{"formula": "tetragonal DyFe4B4", "sg": "P42/n, No. 86", "xc": "PBE", "lattice constant a [Å]": 6.940, "lattice constant c [Å]": 3.815}
{"formula": "orthorhombic V5FeO9F3", "sg": "Amm2, No. 38", "xc": "PBE+U", "lattice constant a [Å]": 9.096, "lattice constant b [Å]": 6.378, "lattice constant c [Å]": 6.886}
{"formula": "rock-salt ScN", "sg": "Fm-3m, No. 225", "case": "+3% (111) biaxial strain", "experiment": "unstrained ScN (cubic, Fm-3m): density 4.21 g/cm³ (theoretical density); unstrained ScN (rocksalt, Fm-3m): a = 4.502 Å", "xc": "PBE", "lattice constant a [Å]": 4.591, "density [g/cm³]": 4.053, "mean distance to the nearest neighbour [Å]": 2.295, "shortest distance from N to its first shell of neighbours [Å]": 2.295, "longest distance from N to its first shell of neighbours [Å]": 2.295, "strain normal to the (111) plane [%]": -1.241}
{"formula": "MnFeCo3Ni3", "sg": "P4mm", "case": "+0.75% biaxial strain in the (001) plane", "xc": "PBEsol", "lattice constant a [Å]": 3.509, "lattice constant c [Å]": 6.902, "density [g/cm³]": 9.057, "mean distance to the nearest neighbour [Å]": 2.445, "shortest distance from Co to its first shell of neighbours [Å]": 2.424, "longest distance from Co to its first shell of neighbours [Å]": 2.482}
{"formula": "h-BN", "sg": "P63/mmc, No. 194", "case": "-0.75% [0001] uniaxial strain", "experiment": "unstrained BN (h-BN, P63/mmc): a = 2.504, c = 6.66 Å (298 K, X-ray structural analysis); unstrained BN (hexagonal, P63/mmc): density 2.27 g/cm³ (theoretical density)", "xc": "rev-vdW-DF2", "lattice constant a [Å]": 2.510, "lattice constant c [Å]": 6.498, "density [g/cm³]": 2.325, "mean distance to the nearest neighbour [Å]": 1.449, "shortest distance from N to its first shell of neighbours [Å]": 1.449, "longest distance from N to its first shell of neighbours [Å]": 1.449}
{"formula": "rhombohedral Ti4NbN5", "sg": "R-3m, No. 166", "xc": "PBE", "lattice constant a [Å]": 3.019, "lattice constant c [Å]": 37.34, "density [g/cm³]": 5.990, "mean distance to the nearest neighbour [Å]": 2.131, "shortest distance from Ti to its first shell of neighbours [Å]": 2.114, "longest distance from Ti to its first shell of neighbours [Å]": 2.131}
{"formula": "trigonal PbSi7C8", "sg": "P3m1, No. 156", "case": "+1.5% [0001] uniaxial strain", "xc": "LDA", "lattice constant a [Å]": 3.130, "lattice constant c [Å]": 21.00, "density [g/cm³]": 4.659, "mean distance to the nearest neighbour [Å]": 1.905, "shortest distance from Si to its first shell of neighbours [Å]": 1.836, "longest distance from Si to its first shell of neighbours [Å]": 1.916}
{"formula": "tetragonal Ba2TiSnO6", "sg": "P4/mmm, No. 123", "xc": "PBEsol", "lattice constant a [Å]": 5.716, "lattice constant c [Å]": 4.062, "density [g/cm³]": 6.722, "mean distance to the nearest neighbour [Å]": 2.163, "shortest distance from Ti to its first shell of neighbours [Å]": 1.965, "longest distance from Ti to its first shell of neighbours [Å]": 2.031}